Calculated properties

Crystal  Symmetry  Method  ΔHf [eV atom⁻¹]
cubic Mg3O4Zn  P-43m, No. 215  GGA-PBEsol  -2.4
tetragonal AsO2SbSc2Zn2  P4mm, No. 99  GGA-PBEsol  -1.6
AgNi3AuSn  R3m  GGA-PBEsol  0.1
trigonal AsNaSn  P3m1, No. 156  RPA@r2SCAN  -0.4